Calculated properties

monoclinic Ba$_{2}$La(CO$_{3}$)$_{3}$F (P2$_{1}$/m, #11), (013) face, terminated by F over 4 O, from the bulk band edges; r²SCAN; E$_{vac}$ − E$_{VBM}$ 6.28 eV
2H delafossite AuAlO$_{2}$, (10-11) face, terminated by O over Au (out of AuO) and Al, from the bulk band edges; r²SCAN; E$_{vac}$ − E$_{VBM}$ 5.68 eV